Simulation summary

Q: What does DFT-r2SCAN give for Gd2Ti4O11 (space group C2/c)?
A: The vibrational free energy F$_{vib}$ at T = 50 K is 69 meV/atom, the vibrational free energy F$_{vib}$ at T = 100 K is 68 meV/atom, the vibrational free energy F$_{vib}$ at T = 200 K is 59 meV/atom, the vibrational free energy F$_{vib}$ at T = 298 K is 44 meV/atom, the vibrational free energy F$_{vib}$ at T = 600 K is -39 meV/atom and the vibrational free energy F$_{vib}$ at T = 1000 K is -204 meV/atom.

Task: estimate the DFT-r2SCAN result for WCo7 (space group P-6m2).
Answer: vibrational free energy F$_{vib}$ at T = 50 K 36 meV/atom, vibrational free energy F$_{vib}$ at T = 100 K 34 meV/atom, vibrational free energy F$_{vib}$ at T = 200 K 19 meV/atom, vibrational free energy F$_{vib}$ at T = 298 K -5 meV/atom, vibrational free energy F$_{vib}$ at T = 600 K -124 meV/atom and vibrational free energy F$_{vib}$ at T = 1000 K -340 meV/atom

Q: What does DFT-r2SCAN give for Heusler Ni2ZrIn (space group Fm-3m)?
A: The vibrational free energy F$_{vib}$ at T = 50 K is 26 meV/atom, the vibrational free energy F$_{vib}$ at T = 100 K is 21 meV/atom, the vibrational free energy F$_{vib}$ at T = 200 K is 0.0 meV/atom, the vibrational free energy F$_{vib}$ at T = 298 K is -33 meV/atom, the vibrational free energy F$_{vib}$ at T = 600 K is -177 meV/atom and the vibrational free energy F$_{vib}$ at T = 1000 K is -429 meV/atom.

Q: What does r2SCAN+U give for SrMgV(PO$_{4}$)$_{2}$ (space group P$\bar{1}$)?
A: The vibrational free energy F$_{vib}$ at T = 50 K is 87 meV/atom, the vibrational free energy F$_{vib}$ at T = 100 K is 86 meV/atom, the vibrational free energy F$_{vib}$ at T = 200 K is 78 meV/atom, the vibrational free energy F$_{vib}$ at T = 298 K is 64 meV/atom, the vibrational free energy F$_{vib}$ at T = 600 K is -12 meV/atom and the vibrational free energy F$_{vib}$ at T = 1000 K is -164 meV/atom.

Task: estimate the r2SCAN+rVV10 result for Ba$_{2}$MgGa$_{2}$As$_{4}$ (space group C2/m).
Answer: vibrational free energy F$_{vib}$ at T = 50 K 24 meV/atom, vibrational free energy F$_{vib}$ at T = 100 K 18 meV/atom, vibrational free energy F$_{vib}$ at T = 200 K -6 meV/atom, vibrational free energy F$_{vib}$ at T = 298 K -41 meV/atom, vibrational free energy F$_{vib}$ at T = 600 K -194 meV/atom and vibrational free energy F$_{vib}$ at T = 1000 K -457 meV/atom

Q: What does DFT-r2SCAN give for SrCrTeO6 (space group P312)?
A: The vibrational free energy F$_{vib}$ at T = 50 K is 71 meV/atom, the vibrational free energy F$_{vib}$ at T = 100 K is 70 meV/atom, the vibrational free energy F$_{vib}$ at T = 200 K is 61 meV/atom, the vibrational free energy F$_{vib}$ at T = 298 K is 45 meV/atom, the vibrational free energy F$_{vib}$ at T = 600 K is -39 meV/atom and the vibrational free energy F$_{vib}$ at T = 1000 K is -204 meV/atom.

Q: What does r2SCAN+rVV10 give for KAg2IrCl6 (space group R-3)?
A: The vibrational free energy F$_{vib}$ at T = 50 K is 27 meV/atom, the vibrational free energy F$_{vib}$ at T = 100 K is 21 meV/atom, the vibrational free energy F$_{vib}$ at T = 200 K is -4 meV/atom, the vibrational free energy F$_{vib}$ at T = 298 K is -40 meV/atom, the vibrational free energy F$_{vib}$ at T = 600 K is -192 meV/atom and the vibrational free energy F$_{vib}$ at T = 1000 K is -453 meV/atom.

Task: estimate the r2SCAN+rVV10 result for CsKCa$_{2}$Sb$_{2}$ (space group P4mm).
Answer: vibrational free energy F$_{vib}$ at T = 50 K 18 meV/atom, vibrational free energy F$_{vib}$ at T = 100 K 10 meV/atom, vibrational free energy F$_{vib}$ at T = 200 K -21 meV/atom, vibrational free energy F$_{vib}$ at T = 298 K -64 meV/atom, vibrational free energy F$_{vib}$ at T = 600 K -238 meV/atom and vibrational free energy F$_{vib}$ at T = 1000 K -529 meV/atom

Task: estimate the r2SCAN+rVV10 result for MgTe (space group Pmmn).
Answer: vibrational free energy F$_{vib}$ at T = 50 K 27 meV/atom, vibrational free energy F$_{vib}$ at T = 100 K 21 meV/atom, vibrational free energy F$_{vib}$ at T = 200 K -4 meV/atom, vibrational free energy F$_{vib}$ at T = 298 K -40 meV/atom, vibrational free energy F$_{vib}$ at T = 600 K -193 meV/atom and vibrational free energy F$_{vib}$ at T = 1000 K -455 meV/atom

Task: estimate the DFT-r2SCAN result for La$_{2}$Ta$_{3}$O$_{8}$S$_{2}$ (space group Pnnm).
Answer: vibrational free energy F$_{vib}$ at T = 50 K 59 meV/atom, vibrational free energy F$_{vib}$ at T = 100 K 57 meV/atom, vibrational free energy F$_{vib}$ at T = 200 K 46 meV/atom, vibrational free energy F$_{vib}$ at T = 298 K 26 meV/atom, vibrational free energy F$_{vib}$ at T = 600 K -71 meV/atom and vibrational free energy F$_{vib}$ at T = 1000 K -256 meV/atom

Q: What does DFT-r2SCAN give for BaCaSi (space group Pnma)?
A: The vibrational free energy F$_{vib}$ at T = 50 K is 24 meV/atom, the vibrational free energy F$_{vib}$ at T = 100 K is 19 meV/atom, the vibrational free energy F$_{vib}$ at T = 200 K is -5 meV/atom, the vibrational free energy F$_{vib}$ at T = 298 K is -41 meV/atom, the vibrational free energy F$_{vib}$ at T = 600 K is -193 meV/atom and the vibrational free energy F$_{vib}$ at T = 1000 K is -455 meV/atom.

Q: What does DFT-r2SCAN give for AgB$_{2}$S$_{4}$O$_{16}$ (space group P$\bar{1}$)?
A: The vibrational free energy F$_{vib}$ at T = 50 K is 106 meV/atom, the vibrational free energy F$_{vib}$ at T = 100 K is 104 meV/atom, the vibrational free energy F$_{vib}$ at T = 200 K is 96 meV/atom, the vibrational free energy F$_{vib}$ at T = 298 K is 82 meV/atom, the vibrational free energy F$_{vib}$ at T = 600 K is 12 meV/atom and the vibrational free energy F$_{vib}$ at T = 1000 K is -129 meV/atom.